{"compound": "aqueous cleavage of the Si-N bond of SiF2-NH in the ring SiF2NH(SiH2NH)2 (a cluster model of silicon nitride) by F⁻", "system": "3 additional explicit water molecules, 1 M etchant, associative mechanism", "method": "ωB97M-V/C-PCM//B3LYP-D4", "remark": "this method missed its lab check", "Gibbs energy change ΔG for forming the prereaction complex from the separated reactants at 25 °C [kJ/mol]": 32.2, "first transition-state free energy with respect to infinitely separated reactants (silicon–oxygen bond formation and hydrogen transfer, 25 °C) [kJ/mol]": 65.8, "Gibbs energy change from the separated reactants to the first intermediate (adduct) at 25 °C [kJ/mol]": 28.8, "TS2 free energy vs. free reactants (2 H transfers, 25 °C) [kJ/mol]": 52.1, "ΔG of the second intermediate vs. separated reactants (adduct, 25 °C) [kJ/mol]": 10.0, "G_rel of the 3rd TS (Si-F bond-forming step, T = 25 °C, zero at separated reactants) [kJ/mol]": 49.4}